At the r²SCAN level, GaHf₃N₂ in No. 194 shows a shear modulus μ of 130 GPa and an E-modulus of 320 GPa.
According to r²SCAN, Li₂Mg₃Al₂Te₂Se₅ in No. 164 has a shear modulus μ of 21 GPa and an E-modulus of 53 GPa.
At the r²SCAN level, Ag2CdSiS4 in I-42m shows a shear modulus μ of 17 GPa and an E-modulus of 47 GPa.
At the r²SCAN level, Rh₃Bi₄ in No. 12 shows a shear modulus μ of 27 GPa and an E-modulus of 72 GPa.
At the r²SCAN level, ScTiN₂ in No. 129 shows a shear modulus μ of 188 GPa and an E-modulus of 450 GPa.
At the r²SCAN+rVV10 level, BiCuSI₂ in No. 156 shows a shear modulus μ of 11 GPa and an E-modulus of 30 GPa.
At the r²SCAN level, Mg₂Ti₃Pt₂₃ in No. 166 shows a shear modulus μ of 90 GPa and an E-modulus of 241 GPa.
At the r²SCAN+rVV10 level, TaNbC₂ in No. 166 shows a shear modulus μ of 227 GPa and an E-modulus of 555 GPa.
According to r²SCAN+rVV10, TlDy2InSe4 in R-3m has a shear modulus μ of 27 GPa and an E-modulus of 67 GPa.
According to r²SCAN+rVV10, Sr₂Ca₂Be₃(SO₄)F₁₂ in No. 81 has a shear modulus μ of 39 GPa and an E-modulus of 103 GPa.
According to r²SCAN, Os₅ZnAl₇ in No. 107 has a shear modulus μ of 127 GPa and an E-modulus of 318 GPa.
According to r²SCAN+rVV10, Ag₂CuAsO₄ in No. 1 has a shear modulus μ of 21 GPa and an E-modulus of 58 GPa.
At the r²SCAN level, Hf₃Ni₃Sb₄ in No. 220 shows a shear modulus μ of 71 GPa and an E-modulus of 181 GPa.
At the r²SCAN level, PaB₂C in No. 141 shows a shear modulus μ of 132 GPa and an E-modulus of 329 GPa.
According to GGA-PBEsol, Tl₂HgCdInTa₃O₁₄ in No. 15 has a shear modulus μ of 62 GPa and an E-modulus of 163 GPa.
According to r²SCAN, silver(II) sulphate (AgSO₄) in No. 62 has a shear modulus μ of 19 GPa and an E-modulus of 50 GPa.